Simulation summary

Calculations on amorphous Al92Sc8 oxide with r2SCAN+rVV10 (remark: a learned potential made the glass; this method failed its lab check; its conductivities tend to be low) yield a Allen-Feldman thermal conductivity (100 K) of 0.570 W/(m K), a Allen-Feldman thermal conductivity (150 K) of 0.910 W/(m K), a Allen-Feldman thermal conductivity (200 K) of 1.17 W/(m K), a Allen-Feldman thermal conductivity (250 K) of 1.37 W/(m K), a Allen-Feldman thermal conductivity (400 K) of 1.69 W/(m K) and a Allen-Feldman thermal conductivity (500 K) of 1.80 W/(m K). With r2SCAN+rVV10, we obtain for Si55H37N8 glass (ρ = 1.890 g/cm³) (remark: a learned potential made the glass; this method failed its lab check; its conductivities tend to be low) a Allen-Feldman thermal conductivity (600 K) of 0.518 W/(m K). With r2SCAN+rVV10, we obtain for 49Al2O3–30P2O5–21B2O3 glass (mol%) (remark: a learned potential made the glass; this method failed its lab check; its conductivities tend to be low) a Allen-Feldman thermal conductivity (600 K) of 1.00 W/(m K). With r2SCAN+rVV10, we obtain for 73ZrO2–19HfO2–8SiO2 glass (mol%) (remark: a learned potential made the glass; this method failed its lab check; its conductivities tend to be low) a Allen-Feldman thermal conductivity (100 K) of 0.456 W/(m K), a Allen-Feldman thermal conductivity (150 K) of 0.649 W/(m K), a Allen-Feldman thermal conductivity (200 K) of 0.787 W/(m K), a Allen-Feldman thermal conductivity (250 K) of 0.884 W/(m K), a Allen-Feldman thermal conductivity (400 K) of 1.04 W/(m K) and a Allen-Feldman thermal conductivity (500 K) of 1.08 W/(m K). Calculations on 75TiO2–25Bi2O3 glass (mol%) with r2SCAN+rVV10 (remark: a learned potential made the glass; this method failed its lab check; its conductivities tend to be low) yield a Allen-Feldman thermal conductivity (100 K) of 0.366 W/(m K), a Allen-Feldman thermal conductivity (150 K) of 0.531 W/(m K), a Allen-Feldman thermal conductivity (200 K) of 0.653 W/(m K), a Allen-Feldman thermal conductivity (250 K) of 0.740 W/(m K), a Allen-Feldman thermal conductivity (400 K) of 0.880 W/(m K) and a Allen-Feldman thermal conductivity (500 K) of 0.923 W/(m K). With r2SCAN+rVV10, we obtain for Al0.45Si0.3Y0.25O1.37N0.187 glass (remark: a learned potential made the glass; this method failed its lab check; its conductivities tend to be low) a Allen-Feldman thermal conductivity (600 K) of 1.18 W/(m K). Calculations on 51Al2O3–49B2O3 glass (mol%) with r2SCAN+rVV10 (remark: a learned potential made the glass; this method failed its lab check; its conductivities tend to be low) yield a Allen-Feldman thermal conductivity (600 K) of 1.14 W/(m K). Calculations on 84HfO2–16MgO glass (mol%) with r2SCAN+rVV10 (remark: a learned potential made the glass; this method failed its lab check; its conductivities tend to be low) yield a Allen-Feldman thermal conductivity (100 K) of 0.407 W/(m K), a Allen-Feldman thermal conductivity (150 K) of 0.567 W/(m K), a Allen-Feldman thermal conductivity (200 K) of 0.691 W/(m K), a Allen-Feldman thermal conductivity (250 K) of 0.781 W/(m K), a Allen-Feldman thermal conductivity (400 K) of 0.928 W/(m K) and a Allen-Feldman thermal conductivity (500 K) of 0.973 W/(m K). Calculations on Ge35Sb35Se30 glass with r2SCAN+rVV10 (remark: a learned potential made the glass; this method failed its lab check; its conductivities tend to be low) yield a Allen-Feldman thermal conductivity (100 K) of 0.164 W/(m K), a Allen-Feldman thermal conductivity (150 K) of 0.173 W/(m K), a Allen-Feldman thermal conductivity (200 K) of 0.176 W/(m K), a Allen-Feldman thermal conductivity (250 K) of 0.178 W/(m K), a Allen-Feldman thermal conductivity (400 K) of 0.180 W/(m K) and a Allen-Feldman thermal conductivity (500 K) of 0.181 W/(m K). With r2SCAN+rVV10, we obtain for Si58H42 glass (ρ = 1.839 g/cm³) (remark: a learned potential made the glass; this method failed its lab check; its conductivities tend to be low) a Allen-Feldman thermal conductivity (600 K) of 0.515 W/(m K). Calculations on amorphous Y41Zr38Hf21 oxide with r2SCAN+rVV10 (remark: a learned potential made the glass; this method failed its lab check; its conductivities tend to be low) yield a Allen-Feldman thermal conductivity (100 K) of 0.459 W/(m K), a Allen-Feldman thermal conductivity (150 K) of 0.640 W/(m K), a Allen-Feldman thermal conductivity (200 K) of 0.768 W/(m K), a Allen-Feldman thermal conductivity (250 K) of 0.855 W/(m K), a Allen-Feldman thermal conductivity (400 K) of 0.988 W/(m K) and a Allen-Feldman thermal conductivity (500 K) of 1.03 W/(m K). Calculations on 39.7SnO2–19.2In2O3–17.8Ga2O3–23.3SiO2 glass (mol%) with r2SCAN+rVV10 (remark: a learned potential made the glass; this method failed its lab check; its conductivities tend to be low) yield a Allen-Feldman thermal conductivity (100 K) of 0.391 W/(m K), a Allen-Feldman thermal conductivity (150 K) of 0.508 W/(m K), a Allen-Feldman thermal conductivity (200 K) of 0.585 W/(m K), a Allen-Feldman thermal conductivity (250 K) of 0.638 W/(m K), a Allen-Feldman thermal conductivity (400 K) of 0.722 W/(m K) and a Allen-Feldman thermal conductivity (500 K) of 0.748 W/(m K). Calculations on amorphous Hf59Zr41 oxynitride with 39% N with r2SCAN+rVV10 (remark: a learned potential made the glass; this method failed its lab check; its conductivities tend to be low) yield a Allen-Feldman thermal conductivity (600 K) of 0.988 W/(m K). With r2SCAN+rVV10, we obtain for 62.5Al2O3–37.5P2O5 glass (mol%) (remark: a learned potential made the glass; this method failed its lab check; its conductivities tend to be low) a Allen-Feldman thermal conductivity (600 K) of 1.11 W/(m K). With r2SCAN+rVV10, we obtain for 62.2HfO2–22Al2O3–15.9ZrO2 glass (mol%) (remark: a learned potential made the glass; this method failed its lab check; its conductivities tend to be low) a Allen-Feldman thermal conductivity (100 K) of 0.379 W/(m K), a Allen-Feldman thermal conductivity (150 K) of 0.551 W/(m K), a Allen-Feldman thermal conductivity (200 K) of 0.688 W/(m K), a Allen-Feldman thermal conductivity (250 K) of 0.791 W/(m K), a Allen-Feldman thermal conductivity (400 K) of 0.964 W/(m K) and a Allen-Feldman thermal conductivity (500 K) of 1.02 W/(m K). Calculations on Ge42Sb24Se23Te11 glass with r2SCAN+rVV10 (remark: a learned potential made the glass; this method failed its lab check; its conductivities tend to be low) yield a Allen-Feldman thermal conductivity (600 K) of 0.176 W/(m K). Calculations on Ag20Ge19Si11S50 glass with r2SCAN+rVV10 (remark: a learned potential made the glass; this method failed its lab check; its conductivities tend to be low) yield a Allen-Feldman thermal conductivity (600 K) of 0.238 W/(m K). Calculations on B70H30 glass (ρ = 2.133 g/cm³) with r2SCAN+rVV10 (remark: a learned potential made the glass; the glass is under strong stress; the alloy has partly unmixed; this method failed its lab check; its conductivities tend to be low) yield a Allen-Feldman thermal conductivity (600 K) of 1.56 W/(m K). With r2SCAN+rVV10, we obtain for C57H43 glass (ρ = 1.752 g/cm³) (remark: a learned potential made the glass; this method failed its lab check; its conductivities tend to be low) a Allen-Feldman thermal conductivity (100 K) of 0.352 W/(m K), a Allen-Feldman thermal conductivity (150 K) of 0.535 W/(m K), a Allen-Feldman thermal conductivity (200 K) of 0.689 W/(m K), a Allen-Feldman thermal conductivity (250 K) of 0.817 W/(m K), a Allen-Feldman thermal conductivity (400 K) of 1.09 W/(m K) and a Allen-Feldman thermal conductivity (500 K) of 1.21 W/(m K). With r2SCAN+rVV10, we obtain for amorphous Al42Hf36Y22 oxide (remark: a learned potential made the glass; this method failed its lab check; its conductivities tend to be low) a Allen-Feldman thermal conductivity (100 K) of 0.397 W/(m K), a Allen-Feldman thermal conductivity (150 K) of 0.570 W/(m K), a Allen-Feldman thermal conductivity (200 K) of 0.703 W/(m K), a Allen-Feldman thermal conductivity (250 K) of 0.803 W/(m K), a Allen-Feldman thermal conductivity (400 K) of 0.969 W/(m K) and a Allen-Feldman thermal conductivity (500 K) of 1.02 W/(m K). With r2SCAN+rVV10, we obtain for amorphous H37B36Si27 at 2.069 g/cm³ (remark: a learned potential made the glass; this method failed its lab check; its conductivities tend to be low) a Allen-Feldman thermal conductivity (100 K) of 0.315 W/(m K), a Allen-Feldman thermal conductivity (150 K) of 0.405 W/(m K), a Allen-Feldman thermal conductivity (200 K) of 0.463 W/(m K), a Allen-Feldman thermal conductivity (250 K) of 0.505 W/(m K), a Allen-Feldman thermal conductivity (400 K) of 0.577 W/(m K) and a Allen-Feldman thermal conductivity (500 K) of 0.602 W/(m K). With r2SCAN+rVV10, we obtain for 88.7Ga2O3–11.3HfO2 glass (mol%) (remark: a learned potential made the glass; this method failed its lab check; its conductivities tend to be low) a Allen-Feldman thermal conductivity (600 K) of 1.04 W/(m K). Calculations on 25.8In2O3–40.3SnO2–34ZnO glass (mol%) with r2SCAN+rVV10 (remark: a learned potential made the glass; this method failed its lab check; its conductivities tend to be low) yield a Allen-Feldman thermal conductivity (100 K) of 0.441 W/(m K), a Allen-Feldman thermal conductivity (150 K) of 0.580 W/(m K), a Allen-Feldman thermal conductivity (200 K) of 0.676 W/(m K), a Allen-Feldman thermal conductivity (250 K) of 0.743 W/(m K), a Allen-Feldman thermal conductivity (400 K) of 0.845 W/(m K) and a Allen-Feldman thermal conductivity (500 K) of 0.875 W/(m K). Calculations on As28Sb10Te38Se24 glass with r2SCAN+rVV10 (remark: a learned potential made the glass; this method failed its lab check; its conductivities tend to be low) yield a Allen-Feldman thermal conductivity (100 K) of 0.132 W/(m K), a Allen-Feldman thermal conductivity (150 K) of 0.137 W/(m K), a Allen-Feldman thermal conductivity (200 K) of 0.139 W/(m K), a Allen-Feldman thermal conductivity (250 K) of 0.140 W/(m K), a Allen-Feldman thermal conductivity (400 K) of 0.141 W/(m K) and a Allen-Feldman thermal conductivity (500 K) of 0.141 W/(m K).